Computed values

Within transition-state theory on PBEsol, a single Fe adatom on Pd(100) (remark: the same calculation in r2SCAN+rVV10 missed its lab check on barriers; the prefactor is assumed, and may be tenfold off) is found to have a k_ex per path, adatom ↔ surface atom (T = 25 °C) of 19 s⁻¹, a k_ex per path, adatom ↔ surface atom (T = 100 °C) of 3600 s⁻¹, a k_ex per path, adatom ↔ surface atom (T = 250 °C) of 1.4e+06 s⁻¹ and a k_ex per path, adatom ↔ surface atom (T = 400 °C) of 3.9e+07 s⁻¹.

The Ruᵢ defect in orthorhombic antimony(III) sulfide was studied in DD-RSH-CAM (remark: a lower state may be missing; this method missed its lab check), where its lowest stable charge state equals -4 e.

the reaction Si3H8* → SiH3SiHSiH3* + H* on Si-terminated PtSi(011) (axes b < a < c) precovered with 4.4 PF3 per nm² (lateral cell area: 1.58 nm²) was studied in optB88-vdW//rev-vdW-DF2 (remark: the same calculation in rev-vdW-DF2 missed its lab check on clean surfaces' barriers; the layer has a lower arrangement that the search missed; the search may have missed a lower arrangement of the layer), where its activation energy from the adsorbed reactant equals 0.31 eV, its E_a,app (from the gas-phase reactant) equals -0.43 eV and its transition-state energy relative to that on the clean surface, both referenced to the gas phase equals -0.05 eV.

Within PBEsol on HSE06 geometries, the Ga_Si-Ti_Si complex in 4H-carborundum (4H polytype, charge 0, spin 1/2, on the hexagonal site of Si and the quasi-cubic site of Si, about Cs symmetry, nucleus: Si with 4 C at 1.88 to 1.90 Å, 1.88 Å from the atom with the most spin, mean of 2 alike) (remark: probably depends on the cell's size) is found to have a ∫(ρ↑ − ρ↓) dV over the atom's Voronoi cell of 0.009 electrons.

the prereaction complex for the ligand exchange Ta(CH₃)₃Cl₂(g) + AlCl₃(g) → Ta(CH₃)₂Cl₃(g) + Al(CH₃)Cl₂(g) (spin multiplicity 1) was studied in r²SCAN-D4//ωB97X-D3(BJ) (remark: not checked against measurements), where its ΔH(298 K) relative to separated reactants equals -65.6 kJ mol⁻¹.

The Cu_Ga defect in corundum-type gallia (charge state 0, 2 unpaired spins, defect concentration 1e20 cm⁻³, isotropic average) was studied in HSE06 (partly with r²SCAN force constants) + T-matrix and Boltzmann transport (remark: the same calculation in r2SCAN missed its lab check; leaves out scattering by the defect's spin or reorientation), where its lattice thermal conductivity κ_L at 200 K equals 24.4 W/m-K, its lattice thermal conductivity κ_L at 400 K equals 10.4 W/m-K and its lattice thermal conductivity κ_L at 600 K equals 6.85 W/m-K.

Within r²SCAN, a Zn atom (bonded to 4 O; 3.83 Å from the defect) at an O vacancy holding two H (charge 0; as two H on metals; the missing O was bonded to 2 In and 2 Zn; nearest metals In at 2.1 Å, Zn at 2.2 Å, Zn at 2.4 Å, In at 2.8 Å and Zn at 3.0 Å) in indium zinc oxide (amorphous, 1 In per 2 Zn) (remark: such values missed their lab check; a learned potential made the glass; includes a lasting rearrangement of the glass) is found to have a ⁶⁷Zn NMR quadrupolar coupling parameter C_Q of -16.0 MHz and a η (EFG) of 0.88.

Within rev-vdW-DF2, SiH₃N(CH₃)₂ on Si-terminated IrSi(011) (cell axes b < a < c) pre-covered with 5.1 F/nm² (lateral cell area: 1.57 nm²) (remark: it may split as it lands) is found to have a shortest H–Ir bond length between adsorbate and surface of 1.73 Å, a d(C–N) in the adsorbate of 1.46 Å, a d(N–Si) in the adsorbate of 1.69 Å and a longest Si-H bond length in the adsorbate of 1.74 Å.

Within r²SCAN ΔSCF on HSE06 geometries, a Si atom (bonded to 1 F at 1.58 Å, 2 O at 1.64 to 1.65 Å and 1 N at 1.75 Å; bonded to the added F; 2.4 Å into the amorphous Si4O5N2 from the interface) at an O vacancy with added F (charge 0; spin moment 1 μB; 2.1 Å into the amorphous Si4O5N2 from the interface) in a stack of (001)Si/Si₄O₅N₂ structure (remark: atoms' shifts narrowly missed their lab check; one small model of the interface; the mean of any spin-split line; the frozen core made Si's shifts 12% too large in test molecules; includes this model's interface dipole) is found to have a Si 2p XPS chemical shift from the mean binding energy inside the defect-free silicon of 4.44 eV.

An O atom (bonded to 2 In and 2 Zn; 2.73 Å from the defect) at interstitial H (charge -1; as H on metal; nearest metals Zn at 1.7 Å, Zn at 1.8 Å, Zn at 2.8 Å, Zn at 3.0 Å and In at 3.0 Å) in amorphous In-Ga-Zn-O (In:Ga:Zn = 1:1:2) was studied in HSE06 on r²SCAN geometries (remark: such values missed their lab check; a learned potential made the glass; usually not the lowest form at this charge), where its ¹⁷O quadrupole coupling constant (C_Q) equals -2.42 MHz.

Ta on Mg's site in Mg3CdTe4 (space group P-43m) (an ordered alloy) was studied in DD-RSH-CAM (remark: spin-orbit coupling matters here, and is left out; less sure for a partly filled d or f shell), where its (0/-1) CTL above the VBM equals 3.17 eV and its (0/-1) CTL below the CBM equals 0.19 eV.

Within HSE06 on r²SCAN geometries, an O atom (bonded to 1 In, 1 Ga and 1 Zn; 3.11 Å from the defect) at an O vacancy holding one H (charge -1; as H on metal; the missing O was bonded to 1 In, 1 Ga and 1 Zn; nearest metals Ga at 1.8 Å, Zn at 2.5 Å, In at 2.6 Å, Zn at 3.0 Å and In at 3.5 Å) in amorphous In-Ga-Zn-O (In:Ga:Zn = 4:2:3) (remark: such values missed their lab check; a learned potential made the glass; it may ionize in a larger cell; metals trap two of the electrons, and in HSE06 such forms are almost never as stable as charge +1) is found to have a ¹⁷O quadrupole coupling constant (C_Q) of 4.56 MHz.